{"formula": "Hf2NbC2", "sg": "R-3m", "xc": "PBEsol", "formation energy from the elements [eV/atom]": -0.75}
{"formula": "orthorhombic RbAg2H3", "sg": "Immm, No. 71", "xc": "LDA", "remark": "doubtful: it includes the strain energy of another functional's geometry", "formation energy from the elements [eV/atom]": 0.01}
{"formula": "trigonal Mg2MnHgTe4", "sg": "P3m1, No. 156", "xc": "HSE06", "remark": "not the ground state", "formation energy from the elements [eV/atom]": -0.77}
{"formula": "tetragonal Ta3Al2", "sg": "P4/mbm, No. 127", "xc": "r²SCAN+rVV10", "formation energy from the elements [eV/atom]": -0.27}
{"formula": "monoclinic Ag2Sn", "sg": "C2/c, No. 15", "xc": "PBEsol", "formation energy from the elements [eV/atom]": -0.01}
{"formula": "monoclinic Zr3NbSi4", "sg": "Pm, No. 6", "xc": "r²SCAN+SOC", "formation energy from the elements [eV/atom]": -0.88}
{"formula": "tetragonal Sr4BaTe5", "sg": "I4/mmm, No. 139", "xc": "PBEsol", "formation energy from the elements [eV/atom]": -1.74}
{"formula": "CuAu2AgIn", "sg": "P3m1", "xc": "TM", "remark": "doubtful: it includes the strain energy of another functional's geometry", "formation energy from the elements [eV/atom]": 0.04}
{"formula": "trigonal magnesium hexafluorostannate", "sg": "P312, No. 149", "xc": "PBEsol+D3(BJ)", "formation energy from the elements [eV/atom]": -2.91}
{"formula": "tetragonal Hf2Mo2CN3", "sg": "P4/mmm, No. 123", "xc": "LDA", "remark": "doubtful: it includes the strain energy of another functional's geometry", "formation energy from the elements [eV/atom]": -1.22}
{"formula": "hexagonal yttrium scandate", "sg": "P6_3/mmc, No. 194", "xc": "r²SCAN", "formation energy from the elements [eV/atom]": -3.85}
{"formula": "orthorhombic Rb2TaNbS6", "sg": "Imm2, No. 44", "xc": "MACE-MPA-0+D3(BJ) (machine-learned potential)", "remark": "doubtful: it relaxed to a cell whose proportions differ from the given one's by over 8%", "formation energy from the elements [eV/atom]": -1.08}
{"formula": "orthorhombic Ti5Ir", "sg": "Cmmm, No. 65", "xc": "r²SCAN", "formation energy from the elements [eV/atom]": -0.38}
{"formula": "cubic SnRuGe", "sg": "F-43m, No. 216", "xc": "MS0", "formation energy from the elements [eV/atom]": -0.04}
{"formula": "rhombohedral cadmium metastannate", "sg": "R3c, No. 161", "xc": "HSE06", "remark": "doubtful: it includes the strain energy of another functional's geometry", "formation energy from the elements [eV/atom]": -1.43}
{"formula": "tetragonal RuRh2Al3", "sg": "P4/mmm, No. 123", "xc": "AM05+SOC", "formation energy from the elements [eV/atom]": -0.96}